DFT results

When FeNi$_{14}$Ru (Amm2) is calculated with r²SCAN, the nearest neighbours (Ni–Ni) is 2.46 Å, the nearest neighbours (Fe–Ni) is 2.47 Å and the nearest neighbours (Fe–Ru) is 2.49 Å.
We ran r2SCAN+U+rVV10 on Co(OH)F (R3m) and found that its electron density of states mass is 0.73 m_e, its effective density of conduction states at 300 K is 1.6e+19 per cm³, its distance to the next conduction band of its spin is 0.56 eV, its hole mass is 5.1 m_e, its hole density of states mass is 14 m_e and its effective density of valence states at 300 K is 1.4e+21 per cm³.